Calculated properties

the aqueous [WO3(C2H4O2)(H2O)]²⁻ ion (octahedral, singlet, ligand bound by 2 alcohol O; ligand, in any protonation state: ethylene glycol) was studied in B3LYP-D4/C-PCM with 12 explicit outer waters, where its mean W–O bond length to the ligand's alcohol group equals 2.065 Å, its average W–O distance to the oxo ligands equals 1.798 Å, its d_avg(W–OH₂) equals 2.396 Å, its number of hydrogen bonds donated to outer-sphere water molecules equals 2 and its number of H-bonds accepted by the solute from the outer waters equals 8.

Within harmonic transition-state theory on optB88-vdW//rev-vdW-DF2, loss of one H from adsorbed AlH3(N(CH3)3) to adsorbed AlH2(N(CH3)3) plus adsorbed H on the Ir(111) surface precovered with 6.8 Cl per nm² (1.03 nm² of surface per periodic cell) (remark: the same calculation in rev-vdW-DF2 missed its lab check on clean surfaces' barriers; the saddle has no imaginary mode on a rigid slab; may be too fast, as any rise to the separated fragments isn't counted) is found to have a base-10 logarithm of the reaction probability per incident gas molecule at 300 °C, if not blocked by the layer of 0.0.

Within rev-vdW-DF2, an ordered monolayer of the phosphonic acid C6H7O3P (R-PO(OH)2 → RPO3H* + H*, R = phenyl, H* on a surface anion) on clean rutile SnO2(110) slab (remark: not checked against measurements; sensitive to the slab's thickness; a small difference, which magnifies errors; at one density or more, a proton has passed between the heads, so the equation gives their average form; at one density or more, protons moved, so the layer isn't quite the equation's product) is found to have an energy change per molecule added on taking the packing density from 2.33 to 3.11 per nm² (negative if energy is released) of -2.3 eV.

atomic H adsorbed on Al/Co-terminated CoAl(110) precovered with 13.2 Al per nm² (0.91 nm² cell) was studied in rev-vdW-DF2 (remark: the surface itself rearranges), where its shortest adsorbate-to-substrate H–Al bond distance equals 1.81 Å.